{"formula": "In2Au3Pd2Si3", "sg": "#10", "xc": "DFT-PBE", "remark": "doubtful", "electronic density of states near the Fermi level (within about 0.2 eV) [states/eV per atom]": 0.334}
{"formula": "SnGeSe4", "sg": "P-3m1", "xc": "rev-vdW-DF2", "remark": "doubtful", "electronic density of states near the Fermi level (within about 0.2 eV) [states/eV per atom]": 0.210}
{"formula": "NiCo2Mn", "sg": "#25", "xc": "DFT-PBE", "electronic density of states near the Fermi level (within about 0.2 eV) [states/eV per atom]": 1.471, "⟨v_F⟩ [10⁵ m/s]": 1.855, "spin polarization ratio near the Fermi energy [%]": 16.61, "highest spin moment of any atom [μB]": 2.244}
{"formula": "VTaC2", "sg": "#166", "xc": "DFT-PBEsol", "electronic density of states near the Fermi level (within about 0.2 eV) [states/eV per atom]": 0.402, "⟨v_F⟩ [10⁵ m/s]": 4.979, "VRH shear modulus G [GPa]": 231.2, "E_VRH [GPa]": 561.2, "elastic modulus C11 [GPa]": 622.8, "elastic modulus C12 [GPa]": 172.2}
{"formula": "AgCuAl4", "sg": "P4/mmm", "xc": "DFT-PBEsol", "electronic density of states near the Fermi level (within about 0.2 eV) [states/eV per atom]": 0.306}
{"formula": "hexagonal close-packed Re", "case": "-0.75% (0001) biaxial strain", "xc": "DFT-PBEsol", "electronic density of states near the Fermi level (within about 0.2 eV) [states/eV per atom]": 0.752, "strain energy per atom [meV/atom]": 4.070, "average in-plane normal stress (+ tensile, − compressive) [GPa]": -6.370}
{"formula": "CuNb", "sg": "#166", "xc": "revPBE", "electronic density of states near the Fermi level (within about 0.2 eV) [states/eV per atom]": 0.858, "⟨v_F⟩ [10⁵ m/s]": 5.360}
{"formula": "YAu2Tl", "sg": "Fm-3m", "xc": "MS2", "electronic density of states near the Fermi level (within about 0.2 eV) [states/eV per atom]": 0.422, "⟨v_F⟩ [10⁵ m/s]": 8.844}
{"formula": "CoAl", "sg": "Pmm2", "xc": "DFT-PBE", "electronic density of states near the Fermi level (within about 0.2 eV) [states/eV per atom]": 0.739, "spin polarization ratio near the Fermi energy [%]": -40.71, "highest spin moment of any atom [μB]": 1.263}
{"formula": "GaIn4AsSb4", "sg": "#166", "case": "at 0.5 GPa", "xc": "DFT (LDA)", "electronic density of states near the Fermi level (within about 0.2 eV) [states/eV per atom]": 0.568}
{"formula": "Sn2Cu3Ni3", "sg": "#6", "case": "uniaxial strain ε = -1% along [100]", "xc": "DFT-r2SCAN", "electronic density of states near the Fermi level (within about 0.2 eV) [states/eV per atom]": 0.449, "strain energy per atom [meV/atom]": 0.378, "tension-positive uniaxial stress [GPa]": -0.988}
{"formula": "Al2NiRu", "sg": "#123", "case": "-1.6% (001) biaxial strain", "xc": "PBEsol+SOC", "electronic density of states near the Fermi level (within about 0.2 eV) [states/eV per atom]": 0.356, "⟨v_F⟩ [10⁵ m/s]": 5.263}